With PBE, we obtain for a sheet of Sb2S3 (+1.6% uniaxial strain along a shortest lattice vector, other dimensions held) a ΔE vs. the undeformed cell of 1.338 meV/atom and a 2D uniaxial stress σ (positive in tension) of 1.211 N/m.
With PBEsol, we obtain for Ge2NPO (space group #9) ((001) in-plane biaxial strain of +3.6%) a ΔE vs. the undeformed cell of 14.20 meV/atom and an avg. in-plane stress (+ = tension) of 3.847 GPa.
Calculations on ZnMg5O6 (space group #65) ((001) in-plane biaxial strain of -0.5%) with rigid-ion Morse (force field) yield a ΔE vs. the undeformed cell of 0.495 meV/atom and an avg. in-plane stress (+ = tension) of -1.702 GPa.
Calculations on Cs6CoZnCl10 (space group I-42m) (-2.4% uniaxial strain along [110]) with PET-OMat-S (machine-learned potential) yield a ΔE vs. the undeformed cell of 0.900 meV/atom and a uniaxial tensile stress (negative in compression) of -0.337 GPa.
Calculations on FeAl (iron monoaluminide) (space group #221) (+2% uniaxial strain parallel to [001]) with EAM (force field) yield a ΔE vs. the undeformed cell of 0.598 meV/atom and a uniaxial tensile stress (negative in compression) of 0.565 GPa.
With PET-MAD-S 1.6 (machine-learned potential), we obtain for Li9Ge4 (space group #194) (-1.2% uniaxial strain parallel to [0001]) a ΔE vs. the undeformed cell of 0.824 meV/atom and a uniaxial tensile stress (negative in compression) of -1.427 GPa.
Calculations on a sheet of C (+1.2% biaxial strain in its plane) with AIREBO (force field) yield a ΔE vs. the undeformed cell of 9.523 meV/atom and an average in-plane stress σ_2D (+ tensile, − compressive) of 4.854 N/m.
Calculations on Si2GeSn (space group Pmm2) (+3% biaxial strain in the (001) plane) with GFN1-xTB (tight binding) yield a ΔE vs. the undeformed cell of 12.11 meV/atom and an avg. in-plane stress (+ = tension) of 2.541 GPa.
Calculations on AlInCu2S4 (space group #82) ((001) in-plane biaxial strain of -2%) with PBE+D3(BJ) yield a ΔE vs. the undeformed cell of 3.838 meV/atom and an avg. in-plane stress (+ = tension) of -1.579 GPa.
With PET-OMAD-S (machine-learned potential), we obtain for orthorhombic platinum silicide (space group #62) (+1% uniaxial strain parallel to [100]) a ΔE vs. the undeformed cell of 0.581 meV/atom and a uniaxial tensile stress (negative in compression) of 1.284 GPa.
Calculations on Ge2Sb2Te5 (GST) (space group #8) (+2% biaxial strain parallel to (001), zero out-of-plane strain) with PBE (remark: doubtful) yield a ΔE vs. the undeformed cell of 6.120 meV/atom.
Calculations on CaF2 (calcium fluoride) (space group #136) (+3.6% biaxial strain parallel to (001), zero out-of-plane strain) with r²SCAN yield a ΔE vs. the undeformed cell of 14.90 meV/atom and an avg. in-plane stress (+ = tension) of 4.567 GPa.
Calculations on AlIn3N4 (space group #6) ((001) in-plane biaxial strain of -3%) with PET-OMAD-S (machine-learned potential) yield a ΔE vs. the undeformed cell of 20.32 meV/atom and an avg. in-plane stress (+ = tension) of -7.736 GPa.
With MACE-MPA-0 (machine-learned potential), we obtain for zinc-blende GaSb (space group F-43m) (+1.5% biaxial strain in the (001) plane) a ΔE vs. the undeformed cell of 2.629 meV/atom and an avg. in-plane stress (+ = tension) of 0.934 GPa.
Calculations on Al2Mo (space group #123) ((001) in-plane biaxial strain of -0.75%) with EAM (force field) yield a ΔE vs. the undeformed cell of 0.692 meV/atom and an avg. in-plane stress (+ = tension) of -0.673 GPa.
Calculations on NaCl-type cesium fluoride ((001) in-plane biaxial strain of +2%) with MACE-MPA-0 (machine-learned potential) yield a ΔE vs. the undeformed cell of 2.695 meV/atom and an avg. in-plane stress (+ = tension) of 0.729 GPa.
Calculations on PdK2C2 (space group #164) ((10-10) in-plane biaxial strain of -0.75%) with PBEsol yield a ΔE vs. the undeformed cell of 1.439 meV/atom and an avg. in-plane stress (+ = tension) of -1.236 GPa.
Calculations on HfZrO4 (HZO) (space group #65) (+3% biaxial strain parallel to (001), zero out-of-plane strain) with PBEsol yield a ΔE vs. the undeformed cell of 28.81 meV/atom and an avg. in-plane stress (+ = tension) of 11.78 GPa.
Calculations on BaAlBO3F2 (space group P-62c) (+1.5% uniaxial strain along [0001]) with r²SCAN yield a ΔE vs. the undeformed cell of 0.474 meV/atom and a uniaxial tensile stress (negative in compression) of 1.239 GPa.
Calculations on Ti2SnSr3O9 (space group #65) (+2.4% biaxial strain parallel to (001), zero out-of-plane strain) with PBEsol yield a ΔE vs. the undeformed cell of 16.77 meV/atom and an avg. in-plane stress (+ = tension) of 8.851 GPa.
Calculations on W2SSe3 (space group #187) (uniaxially strained by -3% along [11-20], zero transverse strain) with PET-MAD-S 1.6+D3(BJ) (machine-learned potential) yield a ΔE vs. the undeformed cell of 12.15 meV/atom and a uniaxial tensile stress (negative in compression) of -6.624 GPa.
With MACE-MPA-0 (machine-learned potential), we obtain for Ga4Fe6Li (space group #166) ((0001) in-plane biaxial strain of -4.5%) a ΔE vs. the undeformed cell of 56.16 meV/atom and an avg. in-plane stress (+ = tension) of -17.16 GPa.
With PET-MAD-S 1.6 (machine-learned potential), we obtain for a 2D sheet of BiSbTe3 (biaxially strained in plane by +1%) a ΔE vs. the undeformed cell of 1.130 meV/atom and an average in-plane stress σ_2D (+ tensile, − compressive) of 0.552 N/m.
With PBE, we obtain for InN (indium nitride) ((10-10) in-plane biaxial strain of -2.25%) a ΔE vs. the undeformed cell of 11.27 meV/atom and an avg. in-plane stress (+ = tension) of -4.834 GPa.
Calculations on B1 tantalum carbide (+0.75% uniaxial strain parallel to [111]) with LDA (remark: doubtful: it includes the strain energy of another functional's geometry) yield a ΔE vs. the undeformed cell of 2.405 meV/atom.
With PET-OMat-S+D3(BJ) (machine-learned potential), we obtain for SrZrO3 (strontium zirconate) (space group #62) (-1% uniaxial strain parallel to [010]) a ΔE vs. the undeformed cell of 0.987 meV/atom and a uniaxial tensile stress (negative in compression) of -2.290 GPa.
Calculations on HgCdSTe (space group #156) ((0001) in-plane biaxial strain of +1.6%) with PBEsol yield a ΔE vs. the undeformed cell of 3.305 meV/atom and an avg. in-plane stress (+ = tension) of 1.176 GPa.
With Stillinger-Weber (force field), we obtain for HgCdSSe (space group #156) (-1.5% uniaxial strain parallel to [11-20]) a ΔE vs. the undeformed cell of 1.442 meV/atom and a uniaxial tensile stress (negative in compression) of -1.154 GPa.
Calculations on Ti3HfO8 (space group #8) ((100) in-plane biaxial strain of +2%) with PET-OMAD-S (machine-learned potential) (remark: doubtful) yield a ΔE vs. the undeformed cell of 6.650 meV/atom and an avg. in-plane stress (+ = tension) of 4.281 GPa.
Calculations on gamma-TeO2 (space group P212121) (-1.5% biaxial strain in the (001) plane) with PBE yield a ΔE vs. the undeformed cell of 1.276 meV/atom and an avg. in-plane stress (+ = tension) of -0.611 GPa.
With GFN1-xTB (tight binding), we obtain for Sn3Ge2Si (space group #8) (-1.2% uniaxial strain parallel to [100]) a ΔE vs. the undeformed cell of 0.930 meV/atom and a uniaxial tensile stress (negative in compression) of -0.850 GPa.
With PBEsol, we obtain for MoTiCaO6 (space group #149) (-1% uniaxial strain parallel to [0001]) a ΔE vs. the undeformed cell of 0.459 meV/atom and a uniaxial tensile stress (negative in compression) of -0.928 GPa.